DFT results

| crystal | symmetry | case | method | remark | result |
|---|---|---|---|---|---|
| ZnInGaO4 | R3m | B on Ga's site, ordered model, neutral, 1e20 defects/cm³, averaged over directions | r²SCAN + T-matrix and Boltzmann transport | this method missed its lab check; the real, disordered material conducts heat much less well | LTC at 300 K with the defect modelled solely by its mass difference ΔM 24.0 W/mK; κ_lat at 300 K with the defect modeled as a pure force-constant perturbation 20.7 W/mK |
| HfZrO4 | Pc | oxygen vacancy, polar orthorhombic phase, Hf and Zr in alternate (001) planes, charge -1, spin 1/2, on the O site with 2 Hf and 2 Zr at a mean 2.19 Å, about C1 symmetry, nucleus: Zr with 6 O at 2.10 to 2.26 Å, 3.33 Å from the atom with the most spin | PBEsol on HSE06 geometries | hardly checked against measurements for such a metal; the orbital term is left out, and may be large; the isotropic part lacks core polarization | axial hyperfine parameter b of ⁹¹Zr (defined by A∥ = a + 2b) -7.10 MHz |
| B2 NiAl | - | - | rev-vdW-DF2 | not checked against measurements | harmonic formation free energy at 200 °C -0.651 eV atom⁻¹; harmonic formation free energy at 300 °C -0.650 eV atom⁻¹; harmonic formation free energy at 400 °C -0.649 eV atom⁻¹ |
| cyclo[CH(SiI3)CHCHCHCH] adsorbed on Si-terminated MnP-type RhSi(011) (axes b < a < c) | - | - | rev-vdW-DF2 | this method missed its lab check on binding energies | free energy of adsorption with harmonic vibrational contributions at 200 °C and 10 Pa -0.32 eV; free energy of adsorption with harmonic vibrational contributions at 300 °C and 10 Pa 0.01 eV; free energy of adsorption with harmonic vibrational contributions at 400 °C and 10 Pa 0.34 eV |
| interstitial hydrogen in amorphous indium gallium zinc oxide (In:Ga:Zn = 1:3:2) | - | site-averaged (8 sites) with 1 In + 1 Zn in the surrounding shell | hybrid DFT (HSE06) | a learned potential made the glass; not checked against measurements; in r2SCAN it would probably ionise first at some sites | ΔE‡ of the lowest-barrier H hop among metals, defect charge -1 0.70 eV |
| gas-phase reaction SiH3(NsBu2) + H2O → SiH3(OH) + HNsBu2 | - | - | transition-state theory on r²SCAN-D4//PBE0-D3(BJ) | not checked against measurements; the barrier from the reactants' complex may be much higher | log10 of the rate per molecule in s⁻¹ at a co-reactant partial pressure of 100 Pa and 200 °C -5.3; log10 of the rate per molecule in s⁻¹ at a co-reactant partial pressure of 100 Pa and 300 °C -4.1; log10 of the rate per molecule in s⁻¹ at a co-reactant partial pressure of 100 Pa and 400 °C -3.3 |
| amorphous In-Ga-Zn oxide (In:Ga:Zn = 3:1:2) | - | Zn atom (bonded to 4 O; 2.43 Å from the defect) at interstitial H (charge +1; as a hydroxyl; nearest metals Zn at 2.4 Å, In at 2.7 Å, In at 2.7 Å, In at 2.7 Å and Ga at 3.4 Å) | DFT (r2SCAN) | not checked against measurements; a learned potential made the glass; without the cell's charged background, about 0.2 eV higher per unit of positive charge; with the core hole its sign may differ | ΔE_B(Zn 1s, initial state) with respect to the pristine-film Zn average -0.06 eV; initial-state ΔBE(Zn 1s) vs. the same atom without the defect 0.27 eV |
| clean β-Si3N4(0001) slab | - | C atom (in CH3; bonded to 3 H, and to Si of the surface; one of 2 alike) of reacted AlMe2Cl (split into Al (on N), 2 × CH3 (on Si) and Cl (on Si)), coverage 0.67 × 10¹⁴ cm⁻² | HSE06 ΔSCF on r²SCAN+rVV10 geometries | not checked against measurements; the surface is metastable, as it has a lower form; other products may be lower | C 1s core-level shift with respect to C bound to 3 H and Al in gaseous dimethylaluminum chloride -0.55 eV |
| the third transition state in the aqueous cleavage of the B-N bond of B(OH)2-NHB(NH2)2 (a cluster model of boron nitride) by acid hydrolysis with H3O⁺ | - | 3 further explicit waters, etchant at 1 mol/L, associative path; at this point: B-N breaks | B3LYP-D4/C-PCM | - | B-N bond distance (bond to the leaving group) 1.913 Å; absolute value of the imaginary frequency 189 1/cm |
| GaCl on hydroxylated α-cristobalite SiO2(101) with 4.9 Q3 silanols per nm² | - | undissociated, 0.61 molecules/nm² | r²SCAN+rVV10 | - | deformation energy of the surface 0.32 eV; deformation energy of the adsorbate 0.09 eV; interaction energy (E_int) of the distorted fragments, adsorbate and surface -1.11 eV; nonlocal vdW term of the adsorption energy -0.16 eV; adsorption-induced change in zero-point energy 0.02 eV; highest harmonic ν̃ of the adsorbate 273 1/cm |
| polar orthorhombic (Pca21) ZrO2 with La on 6.25% of the cation sites, Al on 6.25% of the cation sites and compensating vacancies on 3.12% of the O sites | - | stress-free, one quasi-random Zr28La2Al2O62 cell | r²SCAN+rVV10 | the polar phase is strongly distorted | average Bader charge of La 2.14 e; average Bader charge of Zr 2.68 e; average Bader charge of Al 2.58 e; average Bader charge of O -1.36 e |
| polar Pca2₁ phase of Hf0.5Zr0.5O2 with 3.12 cat.% Mg and compensating vacancies on 1.56% of O sites | - | ε = +2% (biaxial), (111) film, Zr16Hf15MgO63 SQS supercell, uniform P reversal along the tetragonal-mediated path | DFT (LDA) | the same calculation in r2SCAN+rVV10 missed its lab check; real films switch at far lower fields | intrinsic coercive field from max. dE/dP along the path, forward switching 9.6 MV/cm; ideal coercive field from the steepest point of the switching energy profile, backward 5.8 MV/cm |
| polar orthorhombic (Pca21) HfO2 with Ba on 3.12% of the cation sites and compensating vacancies on 1.56% of the O sites | - | (111) film at +1% biaxial strain, one quasi-random Hf31BaO63 cell, lowest unconstrained path found for polarization reversal in 32 formula units | DFT (LDA) | not checked against measurements | ferroelectric switching barrier 52.0 meV per formula unit |
| interstitial oxygen in amorphous indium gallium zinc oxide (In:Ga:Zn = 1:4:1) | - | at a site where it rests at charge 0 as a peroxide ion, with O bonded to Ga at 1.84 Å, Zn at 2.04 Å, and O bonded to In at 2.22 Å, Ga at 2.28 Å, Fermi level at the conduction band minimum, against ½O2 | hybrid DFT (HSE06) | a learned potential made the glass; not checked against measurements, and a related check on crystals missed; one site in one model; includes a lasting rearrangement of the glass | defect formation energy, q = 0 1.14 eV; defect formation energy, q = -2 -2.00 eV |
| free pair of neutral chromium and mercury atoms | - | spin-polarized (unrestricted), lowest state found | scalar-relativistic r²SCAN | - | twice the total spin projection (2S_z) at 1.3 Å 6; twice the total spin projection (2S_z) at 1.4 Å 6; twice the total spin projection (2S_z) at 1.5 Å 6; twice the total spin projection (2S_z) at 1.6 Å 6; twice the total spin projection (2S_z) at 1.8 Å 6; twice the total spin projection (2S_z) at 2 Å 6 |
| gaseous Mo(CO)2(CNMe)⁻ | - | doublet, anion of: dicarbonyl(methyl isocyanide)molybdenum | ωB97X-D3(BJ) | - | ZPE 1.744 eV |
| F-Si(100) surface (2×1, 1 F on each dimer atom) | - | etch step (*Si)2(*SiF)CF + HF(g) → (*Si)(*SiF)CHF + *SiF (HF breaking the C-Si back bond; C in place of the reacting Si atom), 1.18 nm² slab model | transition-state theory on rev-vdW-DF2//r²SCAN+rVV10 | r2SCAN+rVV10 missed its lab check on barriers | log10 of the forward rate per vacant site (s⁻¹) from the gas at a reactant partial pressure of 1 Torr and 25 °C -18.6; log10 of the forward rate per vacant site (s⁻¹) from the gas at a reactant partial pressure of 1 Torr and 250 °C -9.3; log10 of the forward rate per vacant site (s⁻¹) from the gas at a reactant partial pressure of 1 Torr and 600 °C -4.3; log₁₀[k(25 °C)/s⁻¹] for reaction from the adsorbed complex -14.3; log₁₀[k(250 °C)/s⁻¹] for reaction from the adsorbed complex -2.8; log₁₀[k(600 °C)/s⁻¹] for reaction from the adsorbed complex 3.3 |
| tmm adsorbed on Ru(0001) precovered with 9.8 O per nm² | - | 1.02 nm² cell, tmm: trimethylenemethane | rev-vdW-DF2 | - | total net Bader charge summed over the adsorbate atoms -0.16 e; ΔWF on adsorption -0.68 eV; highest unscaled harmonic adsorbate frequency ω_max 3080 1/cm |
| wz-Al0.67Sc0.33N with a cation-site B concentration of 8.33% | - | (0001) growth plane, -3% biaxial strain, one quasi-random Al28Sc16B4N48 simulation cell, free of domain walls | r²SCAN+rVV10 | not checked against measurements | elastic stiffness coefficient c11 (Voigt notation) 318 GPa; elastic stiffness coefficient c12 (Voigt notation) 171 GPa; elastic stiffness coefficient c13 (Voigt notation) 128 GPa; elastic stiffness coefficient c33 (Voigt notation) 252 GPa; elastic stiffness coefficient c44 (Voigt notation) 73 GPa |
| CoSi2(111) (bare, Si-Co-Si termination) | - | Cl atom (bonded to In, and to Si of the surface; one of 2 alike) of intact adsorbed InCl3, coverage 0.91 × 10¹⁴ cm⁻² | RPBE ΔSCF on r²SCAN+rVV10 geometries | its lab check passed, but had no case like this; at best metastable, as a reacted form is lower | Cl 2p3/2 core-electron binding energy (CEBE) from E_F on a scale anchored to one measured line 198.62 eV |
| initially bare RuAl(110), after adsorbing 12.0 F per nm² | - | 1.00 nm² cell | rev-vdW-DF2//r²SCAN+rVV10 | a rebuilt layer, which a real surface needn't reach; r2SCAN+rVV10 missed its lab check on level shifts; r2SCAN+rVV10's magnetism here may be an artefact | work function 5.29 eV; work function change relative to the unmodified surface 0.36 eV |
| MoSi2 thermal ALD recipe (pulse 1: Mo((CH3)3CN)2(N(CH3)2)2, pulse 2: Si3H8, starting surface: tetragonal MoSi2(112), Si termination) | - | doses: 10 Pa for 2 s then 100 Pa for 10 s, with 5 s purges | a mean-field microkinetic model on RPBE//rev-vdW-DF2 (worse than guessing on published processes) | this model missed its lab check; growth from the precursor alone may be false; the model has no sink for the precursor's carbon, so any that stays limits growth; saturation is unsure, as dense layers rebuild the surface; no growth of MoSi2; that may be false, as this functional puts deposition too far uphill | net areal density of Mo atoms added per cycle at 100 °C 0.00 atoms/nm²; net areal density of Si atoms added per cycle at 100 °C 0.00 atoms/nm²; net areal density of Mo atoms added per cycle at 200 °C 0.00 atoms/nm²; net areal density of Si atoms added per cycle at 200 °C 0.00 atoms/nm²; net areal density of Mo atoms added per cycle at 300 °C 0.00 atoms/nm²; net areal density of Si atoms added per cycle at 300 °C 0.00 atoms/nm² |
| hydroxylated monoclinic ZrO2(-111), with 4.5 bridging OH per nm², carrying the product of MoCl5 → MoCl4* + Cl* | - | reaction MoCl4* + H2 → MoHCl3* + HCl, slab cell with a surface area of 1.33 nm² | r²SCAN+rVV10 | an unconfirmed saddle; the precursor's own reaction is doubtful; the reference surface relaxed to a lower form | H–Cl separation at the saddle point for the bond that forms 1.59 Å; Mo–H separation at the saddle point for the bond that forms 1.85 Å; transition-state distance of the cleaved H-H bond 0.91 Å; d_TS(Zr–Cl) of the bond cleaved in the reaction 2.75 Å; d_TS(Mo–Cl) of the bond cleaved in the reaction 3.86 Å; lower bound on the magnitude of the imaginary vibrational frequency at the transition state 103 1/cm |
| MgO | Fm-3m | defect pair of interstitial hydrogen and interstitial hydrogen, charge -1, spin 1/2, about D2h symmetry, nucleus: O with 6 Mg at 2.05 to 2.19 Å and 1 H at 2.21 Å, 2.21 Å from the atom with the most spin, mean of 4 alike | hybrid DFT (HSE06) | this charge is never the stable one | isotropic ¹⁷O HFCC -52.9 MHz; anisotropic ¹⁷O hyperfine coupling constant b (A∥ = a + 2b) -7.53 MHz; ¹⁷O quadrupole coupling constant 0.62 MHz; EFG asymmetry parameter η 0.17; integrated spin magnetization in the atom's Voronoi volume 0.046 electrons; s-orbital spin population in the atom's PAW sphere 0.006 electrons |
| clean (110) surface of molybdenum | - | Ta atom (bonded to 5 Cl, and to 2 Mo of the surface) of intact adsorbed TaCl5, coverage 0.89 × 10¹⁴ cm⁻² | PBEsol ΔSCF on r²SCAN+rVV10 geometries | its lab check passed, but had no case like this; its calibration, in a metal, may not carry over; at best metastable, as a reacted form is lower; less sure for a transition metal in a compound | Ta 4f7/2 core-electron binding energy (CEBE) from E_F on a scale anchored to one measured line 23.47 eV |
| Al3Zr | Pm-3m | aluminum-on-zirconium antisite defect | RPBE + dilute-defect thermodynamics with r²SCAN vibrations | not checked against measurements | log10 of the equilibrium defect site fraction (per lattice site) at 400 °C, on-stoichiometry -10.0; log10 of the equilibrium defect concentration per lattice site at 400 °C with 0.2 at.% excess Al -7.1; log10 of the equilibrium defect concentration per lattice site at 400 °C with 0.2 at.% excess Zr -12.6 |
| As dangling-bond defect (two As–Ga back bonds, one As–Al) in the interfacial region of Al2O3 on As-terminated GaAs(001) | - | 1.0 Å into the GaAs from interface 2, the lower As-terminated (001) face of GaAs against Al2O3, total charge 0, reaction: among the atoms of As• + HF, a step that breaks As-H and Al-F and forms As-H and Al-F | LC-ωPBE | one path at one site in one model; a more direct path may be much lower; the dangling bond's spin starts on another atom; an end point may not be fully relaxed; more than one step, with one saddle converged; not checked against measurements | energy of the transition state relative to the neutral passivated site alone and a free H atom -1.42 eV |
| HF attack on Si(CH2SiH3)2(OH)-CH2SiH3 (a cluster representing SiC or SiCO) in water leading to Si–C cleavage | - | associative alternative to the lowest reaction path identified, at 1 M etchant with 3 more explicit waters | r²SCAN-D4/SMD//B3LYP-D4 | this method missed its lab check | Δ‡G at 25 °C (greatest increase from the reactants or any preceding local minimum) 152.9 kJ/mol |
| amorphous indium gallium zinc oxide with an atomic ratio of In:Ga:Zn = 2:2:1 | - | O atom (bonded to 1 In and 2 Ga at 1.84 to 2.12 Å) (the higher in coupling of 2 such), melt-quench model no. 4, without defects | LAK on r²SCAN geometries | such values missed their lab check; a learned potential made the glass | ¹⁷O quadrupole coupling C_Q (eQV_zz/h) 5.69 MHz |
| Ti3O | P312 | r2SCAN structure | DFT (PBEsol) | - | product of bulk resistivity and electron mean free path for current along a, with constant mean free path 47.3 ×10⁻¹⁶ Ω m²; resistivity–mean free path product for transport along c, constant-λ approximation 23.8 ×10⁻¹⁶ Ω m²; resistivity scaling figure of merit ρλ (constant-λ approximation, from orientation-averaged σ) 35.6 ×10⁻¹⁶ Ω m² |
| Re(0001) with 8.6 O per nm² on its terrace | - | etch step *ReO + *O → ReO2(g) (the Re is an adatom, and takes O from the terrace), 1.05 nm² cell | r²SCAN+rVV10 | not checked against measurements; a structure isn't fully relaxed; the open-shell product is less sure | energy change on desorption of the gaseous product 4.86 eV |
| gas-phase dissociation BEtCl → BEt + Cl | - | - | ωB97M-V//ωB97X-D3(BJ) | not checked against measurements | bond strength (BDE, 0 K) 4.04 eV |